Crystal & Symmetry & Theory & Result \\
\hline
Co$_2$Hf$_2$NbN$_5$ & Cm & r²SCAN & ΔE$_f$ -1.1 eV per atom \\
SrAl2S4 & I422 & r²SCAN & total magnetic moment per atom 0.0 μ_B/atom \\
Mn$_2$HfSe$_4$ & Cmmm & HSE06 & computed energy band gap 1.6 eV \\
Ni$_2$MnTe$_2$ & P$\bar{3}$m1 & r²SCAN & average volume per atom 19 A^3/atom \\